Simulation summary

We ran DFT-r2SCAN on the coherent twin boundary on (111) in BAs in F-43m (a rotation twin, under 2% tensile biaxial strain in the plane, repeated every 36 Å) (remark: not checked against measurements; a shift away from the gap comes only from the repetition) and found that its computed band gap narrowing is -0.031 eV, its valence band edge relative to the perfect crystal's is -0.009 eV and its conduction band edge relative to the perfect crystal's is 0.022 eV.
When CH3CHCH* → CH2CHCH* + H* on the Si-terminated TaSi2(10-12) surface is calculated with rev-vdW-DF2 (remark: not checked against measurements), the reaction energy (each species adsorbed separately) is 0.00 eV.
When the reaction [C5H7O2]* + Mo(cht)(CO)3 → [C5H7O2]Mo(cht)(CO)2* + CO (Mo(cht)(CO)3 = tricarbonyl(cycloheptatriene)molybdenum) at a full inhibitor layer of acetylacetone (enol) (bound by Hacac → C5H7O2* + ½ H2; 3.3 per nm²) on bare Mo(110) (1.54 nm² cell) is calculated with optB88-vdW//r²SCAN+rVV10 (remark: not checked against measurements), the reaction energy (from the separated reactants to the adsorbed products) is 1.28 eV and the reaction energy (from the separated reactants to the separated products) is 1.30 eV.
We ran transition-state theory on r²SCAN+rVV10 on the reaction MoO2Cl* + H2 → MoHOCl(OH)* on amorphous Ta2O5 with 4.7 OH per nm², carrying the product of O-H* + MoO2Cl2 → O-MoO2Cl* + HCl (1.27 nm² cell, gas at 10 Pa) (remark: not checked against measurements; one patch of a glass that a learned potential made; the adsorbed and transition states count from slightly different forms of the surface; the precursor's own reaction is doubtful; the reference surface relaxed to a lower form; the slab has a lower form; with estimated vibrations) and found that its log10 of the prefactor of the reaction from the adsorbed state in s⁻¹ (250 °C) is 10.6 and its log10 of the rate constant of the reaction from the adsorbed state in s⁻¹ (250 °C) is -3.7.
When gaseous HfOI⁻ (singlet, anion of: iodooxohafnium) is calculated with ωB97X-D3(BJ), the zero-point energy is 0.074 eV.
When a copper-on-silicon substitution (CuSi) in quartz (SiO2) in P3221, #154 (global-minimum configuration found for each charge state) is calculated with DD-r²SCAN (remark: the supercell may bias an open shell's anisotropy; not checked against measurements), the slope of the formation energy with tensile biaxial strain in the (001) plane (charge -1, Fermi level at the valence band top) is -50 meV/%, the slope of the formation energy with tensile strain under uniaxial stress along [100] (charge -1, Fermi level at the valence band top, minimum over orientations) is -31 meV/% and the slope of the formation energy with tensile strain under uniaxial stress along [100] (charge -1, Fermi level at the valence band top, maximum over orientations) is -2 meV/%.
We ran PBEsol ΔSCF on r²SCAN+rVV10 geometries on a surface Ti atom (bonded to 7 Si, and to Cl and Al of the adsorbate; 0.1 Å above the adsorbate-free surface's top heavy atom) beside reacted AlCl3 (inserted into a surface bond) on bare C54-TiSi2(001) (coverage 0.64 per nm²) (remark: its lab check passed, but had no case like this; the thin slab distorts; the surface is metastable, as it has a lower form; its calibration, in a metal, may not carry over; other products may be lower) and found that its core-level Ti 2p3/2 binding energy (from the Fermi level, calibrated to one measured line) is 453.93 eV.
When an O atom (bonded to C and Hf; accepting an H bond from O; one of 4 alike) of intact adsorbed Hf(OEt)4 on hydroxylated α-Al2O3(0001) termination with 15.3 μ-OH/nm² (surface coverage 0.73 nm⁻²) is calculated with HSE06 ΔSCF on r²SCAN+rVV10 geometries (remark: not checked against measurements), the core-level O 1s binding-energy shift (relative to O bonded to C and Hf in gaseous Hf(OEt)4) is -0.79 eV.
When gaseous AlBr3(NHMe2) (name: tribromo(dimethylamine)aluminium) is calculated with ωB97X-D3(BJ), the Al-Br distance (center to ligand) is 2.270 Å, the Al-N distance is 1.990 Å, the smallest Br-Al-Br angle is 114 degrees, the largest Br-Al-Br angle is 116 degrees and the Br-Al-N angle is 103 degrees.
We ran RPBE//r²SCAN+rVV10 on the reaction SiH2Cl* → SiHCl* + H* (decomposition of an adsorbed fragment; the group's H moves to a surface Si atom that is three or more bonds from its site, and its Si atom bonds to a surface Si atom that is two bonds from its site) at the two atoms of one dimer (Si-SiH2Cl and Si-Cl) on otherwise clean Si(001)-2×1, with one P atom just under the site (2.36 nm² cell) (remark: not checked against measurements; a bare dimer is flat rather than buckled in some state; its electronic state is in doubt) and found that its reaction energy is -0.08 eV and its reaction energy (to the product, at the best site found) is -1.01 eV.
When gaseous AlFBr (name: bromofluoroaluminium) is calculated with ωB97M-V//ωB97X-D3(BJ), the Al 3s share of the extra electron's orbital in the relaxed anion is 54 %, the Br 4p share of the extra electron's orbital in the relaxed anion is 19 %, the Al 3p share of the extra electron's orbital in the relaxed anion is 17 %, the F 2p share of the extra electron's orbital in the relaxed anion is 5 %, the share of the extra electron's orbital in the relaxed anion that lies outside the free atoms' occupied shells is 6 % and the root-mean-square radius of the extra electron's orbital in the relaxed anion is 2.1 Å.
When the reaction Mo(CH3C(CH2)(CH3)N)* → Mo* + CH3C(CH2)(CH3)N* on Si-terminated hexagonal MoSi2(10-11) is calculated with harmonic transition-state theory on r²SCAN+rVV10//rev-vdW-DF2 (remark: the same calculation in rev-vdW-DF2 missed its lab check on barriers; the saddle has no imaginary mode on a rigid slab; the surface itself rearranges; the barrier may be too low, as DFT didn't follow the whole path; a much lower path may exist), the log10 of the forward rate constant in s⁻¹ (200 °C) is -6.1, the log10 of the forward rate constant in s⁻¹ (300 °C) is -2.9, the log10 of the forward rate constant in s⁻¹ (400 °C) is -0.7 and the log10 of the backward rate constant in s⁻¹ (300 °C, per site at unit coverages) is 6.5.
When the N primary knock-on atom (PKA) in AlN in P63mc, #186 (wurtzite phase, primary knock-on atom with 4 Al nearest neighbors, 192-atom simulation cell, T = 0 K, initial velocity along [-0.79 -0.21 1 -0.34], 40° from the vector to a nearest neighbor, aimed 1.2 Å wide of the Al atom 1.5 Å ahead) is calculated with r²SCAN molecular dynamics (remark: not checked against measurements; from the kinematics of one head-on collision with a free atom), the minimum Xe ion energy to give the threshold recoil (for any lasting damage) is 81.5 eV and the minimum electron energy to give the threshold recoil (for any lasting damage) is 157 keV.
We ran DFT-PBEsol on zincblende GaN containing substitutional Mg (8.33 at.%, cation basis) and O (8.33 at.%, anion basis) (cell and ions relaxed to zero stress, single Ga44Mg4N44O4 SQS cell) (remark: not checked against measurements) and found that its lattice constant a is 4.511 Å.
When an adatom of I on free-standing monolayer 2H-WSe2 is calculated with r²SCAN+rVV10 (remark: not checked against measurements), the binding energy of the free neutral atom to the sheet (positive if bound) is 0.65 eV.
We ran PBE0-D3(BJ)//ωB97X-D3(BJ) on the gas-phase DI channel e⁻ + GeFBr2 → 2e⁻ + GeFBr⁺ + Br (remark: not checked against measurements) and found that its thermochemical threshold energy at 0 K is 11.73 eV.
When an O atom (bonded to 3 In; 3.29 Å from the defect) at interstitial H (charge -1; as a hydroxyl; nearest metals Zn at 2.3 Å, In at 2.5 Å, In at 2.6 Å, In at 2.6 Å and In at 2.8 Å) in amorphous In-Ga-Zn-O (In:Ga:Zn = 4:1:1) is calculated with DFT-r2SCAN (remark: such values missed their lab check; a learned potential made the glass; it may ionize in a larger cell; metals trap two of the electrons, and in HSE06 such forms are almost never as stable as charge +1), the quadrupole coupling C_Q of ¹⁷O is 4.45 MHz and the field-gradient asymmetry η is 0.39.
When Al/Rh-terminated RhAl(110) with one Al atom 2.2 Å below the surface replaced by Cl is calculated with r²SCAN+rVV10 on rescaled rev-vdW-DF2 geometries (remark: the same calculation in rev-vdW-DF2 missed its lab check on pure metals), the substitution energy (Cl taken from gaseous HCl minus ½ H2, Al returned to solid Al) is 5.95 eV and the segregation energy (from the like site 4.3 Å deep, negative if this site is favored) is -0.69 eV.
When an adsorbed Ti monomer on fully H-capped Si(111) (one H per topmost Si) (including reactions with the surface) is calculated with r²SCAN+rVV10 (remark: this method missed its lab check; it reacts with the surface, and a lower structure may well be missing), the binding energy against the free atom (positive if bound) is 2.43 eV.
We ran DFT-r2SCAN on BN in F-43m, #216 (fully relaxed (111)[11-2] shear deformation) and found that its shortest B-N distance (among the unstrained crystal's neighbours, at the highest stress) is 1.51 Å and its longest B-N distance (among the unstrained crystal's neighbours, at the highest stress) is 1.70 Å.
We ran rev-vdW-DF2//r²SCAN+rVV10 on restructured a-HfO2 with F after adsorption of 1.7 HF molecules per nm² (A = 1.20 nm² per surface cell) (remark: a rebuilt layer, which a real surface needn't reach; one patch of a glass that a learned potential made) and found that its shift of the vacuum level from the unmodified surface (against the potential deep in the slab) is -0.71 eV.
We ran ωB97X-D3(BJ) on gaseous Co(O2CH)2 (name: bis(formato)cobalt) and found that its zero-point energy is 1.292 eV.
We ran ωB97X-D3(BJ) on gaseous TeOF3⁺ (triplet, cation of: trifluorooxotellurium) (remark: a ground state's spin is unsure) and found that its Hirshfeld charge on the Te atom is 1.12 e, its Hirshfeld charge on the O atom is 0.18 e, its Hirshfeld charge on each F atom is -0.10 e, its Hirshfeld spin population on the Te atom is 0.01, its Hirshfeld spin population on the O atom is 1.99 and its Hirshfeld spin population on each F atom is 0.00.
When a surface Co atom (bonded to 7 Si, and to C of the adsorbate; 0.3 Å below the adsorbate-free surface's top heavy atom) beside reacted W(CO)6 (split into C5O5W (on Co and Si) and CO (on Co)) on bare CoSi2(111), ending in a Si-Co-Si trilayer (coverage 0.91 per nm²) is calculated with r²SCAN+rVV10 (remark: other products may be lower), the shortest bond length Co-Si is 2.31 Å, the longest bond length Co-Si is 2.58 Å and the bond length Co-C (to the adsorbate) is 1.73 Å.